Calculated properties

Calculations on the complex formed by a C antisite on the Si site and an O-on-C substitution in 3C-SiC (space group F4̄3m, cubic) (3C polytype, charge +1, spin 1/2, about C3v symmetry, nucleus: C with 1 C at 1.56 Å and 3 Si at 1.92 to 1.94 Å, 1.56 Å from the atom with the most spin, mean of 3 alike) with HSE06 hybrid DFT yield a principal ¹³C hyperfine value (smallest in size) of -13.9 MHz, a principal ¹³C hyperfine value (middle in size) of -17.0 MHz, a principal ¹³C hyperfine value (largest in size) of -18.6 MHz and a core-polarization part of the isotropic ¹³C hyperfine coupling of 1.08 MHz.